Formula & Symmetry & System & Theory & Remark & Result \\
\hline
Zr$_2$AuAg & P4/mmm, tetragonal & - & PBEsol & - & direction-averaged ρλ 6.383 10⁻¹⁶ Ω m²; ρλ figure of merit for basal-plane transport 5.679 10⁻¹⁶ Ω m²; c-axis resistivity–mean free path product 8.486 10⁻¹⁶ Ω m²; ν$_H$ 0.368; longitudinal sound velocity v$_l$ (polycrystalline) 4.043 km s⁻¹; polycrystalline shear wave velocity 1.845 km s⁻¹ \\
MgNbCu4 & F-43m & - & LDA & doubtful: it includes the strain energy of another functional's geometry & ΔH$_f$ 0.07 eV/atom \\
ZrV$_2$O & Cmmm, orthorhombic & - & r2SCAN & - & density of states N(E) averaged over approximately E$_F$ ± 0.4 eV 0.752 states/eV per atom; spin polarisation near the Fermi level 12.99 %; largest atomic spin magnetic moment 0.518 μ_B \\
MgSi2 & R-3m & - & PBEsol & - & room-temperature resistivity 26.5 uOhm cm \\
ZrGa$_2$Ge & I4/mmm, tetragonal & - & PBEsol & - & C$_{13}$ 59.61 GPa; C$_{33}$ 161.5 GPa; C$_{44}$ 35.37 GPa; Drude ħω_p (rms average over x, y and z) 5.513 eV; ab-plane unscreened plasma frequency 5.439 eV; c-axis unscreened plasma energy 5.658 eV \\
HfAl$_2$Mn$_3$ & P4/mmm, tetragonal & - & r2SCAN+rVV10 & - & density of states N(E) averaged over approximately E$_F$ ± 0.2 eV 0.609 states/eV per atom; spin polarisation near the Fermi level -31.19 %; largest atomic spin magnetic moment 3.421 μ_B \\
CuBOSe & Cc, monoclinic & - & PBEsol+U & - & computed energy band gap 1.47 eV \\
Cd$_4$HgSeTe$_4$ & I$\bar{4}$, tetragonal & +2.4% uniaxial strain along [110] & HSE06 & - & mean atomic volume 34.2 Å³ per atom \\